Computed values

TiNbWN3 [Cm, No. 8] / HSE06 / mean density of states in a window of roughly ±0.2 eV centred on EF: 0.030 states/eV per atom
VMn2 [I4/mmm, No. 139] / optB88-vdW / mean density of states in a window of roughly ±0.2 eV centred on EF: 1.196 states/eV per atom / mean Fermi velocity ⟨vF⟩: 3.055 10⁵ m/s
Ta3S2 [I4/mmm] / r²SCAN+D3(BJ)-ATM / mean density of states in a window of roughly ±0.2 eV centred on EF: 0.427 states/eV per atom
Ti6PdAs2 [P-62m, No. 189] / HSE06 / mean density of states in a window of roughly ±0.2 eV centred on EF: 0.568 states/eV per atom